Simulation summary

r2SCAN gives H_i near the a-Al2O3/bixbyite In2O3(001) interface (2.3 Å into bixbyite In2O3 from interface 1, bonded to 1 O in charge state +1 and to 2 In in charge state -1) (remark: one site in one model; a metastable level in HSE06; its depth differs with its charge; the same calculation in HSE06 missed its lab check) a 0/-1 thermodynamic transition level with respect to the VBM of bixbyite In2O3 of 0.87 eV.